Simulation summary

formula & space group & system & functional & remark & result \\
\hline
MgO & - & magnesium vacancy, charge state +1, total spin 3/2, approximate point group C2v & r²SCAN on HSE06 geometries & HSE06, which gave the structure, may spread the hole too far & net spin magnetization summed over all Mg sites -0.07 electrons; net spin magnetization summed over all O sites 3.07 electrons \\
rutile TiO2 & P42/mnm & Mg on Ti's site, charge -1, spin 1/2, about Cs symmetry & r²SCAN on HSE06 geometries & this charge is never the stable one & net spin magnetization summed over all Mg sites 0.00 electrons; net spin magnetization summed over all O sites 1.07 electrons; net spin magnetization summed over all Ti sites -0.07 electrons \\